Calculations on the manganese iron boride MnFe3B2 (Fmm2) (double counting: fixed, bands: pbesol, kelvin: 600) with PBEsol+DMFT at 600 K with a fixed double counting yield a magnetic ions' share of the states at the poorer edge of the gap by DMFT, taken as 0 if there is no gap or a wide band sets it of 0.00 %.

Calculations on the lithium magnesium manganese nitride LiMg2MnN4 (Pmn2_1) with r²SCANh yield a volume of 11.6 Å³ per atom.

With r²SCAN+rVV10, we obtain for the silver copper selenide AgCu2Se2 (P2_1/c) an energy of formation of -0.12 eV per atom.

Calculations on SnIr2O7 (C2/c) with HSE06+D3 yield a calculated least direct gap of 0.41 eV and a density of 9.47 g/cm³.

With r2SCAN, we obtain for vanadium(III) nitride(10-11) surface (P6_3/mmc) a work function of 4.32 eV. In experiments on VN (Fm-3m), the work function is 2.75 eV (thermionic emission).

With r2SCAN, we obtain for intermetallic HfPt6In(331) surface (Fm-3m) a surface energy of 2.04 J/m².

With r2SCAN, we obtain for Sc4InN5 (I4/m) a net moment of 0.00 μB per atom.

Calculations on the (001) surface of Th5FePd14 (C2/m) with r2SCAN yield a surface energy of 1.25 J/m².

Calculations on nickel(I) fluoride (P4_2/mmc) with r²SCAN+U yield a volume of 12.3 Å³ per atom.

With r²SCAN+U, we obtain for the iron aluminum rhodium oxide FeAlRh2O6 (Pmma) a net moment of 0.00 μB per atom.

With r2SCAN, we obtain for Cu2PdGeO5 (P2/m) a density of 6.72 g/cm³, an energy above competing phases of 121 meV/atom, a cohesive energy of 4.30 eV/atom and a states at Fermi level of 0.19 per eV per atom.

Calculations on sodium hexafluoronickelate(III) (P2_1/c) with r2SCAN (remark: the magnetic order is undecided) yield a largest atomic moment of 0.84 μB, a magnetisation of 0.10 T and a lead of parallel spins over the best other order of 0.0 meV per magnetic atom.

Calculations on the bismuth aluminum oxide Bi2AlO5 (Pmc2_1) (spin-unpolarized) with r²SCAN+U+rVV10 yield a calculated least direct gap of 1.44 eV.

With r2SCAN, we obtain for the ruthenium silicide Ru4Si3 (Pnma) (spin-unpolarized) an energy of formation of -0.56 eV per atom.

Calculations on TlKGe2Te3 (P2_13) with r²SCAN+rVV10 yield a volume of 32.7 Å³ per atom.

Calculations on the copper scandium oxide Cu5ScO4 (Pmma) with r2SCAN yield a volume of 13.3 Å³ per atom.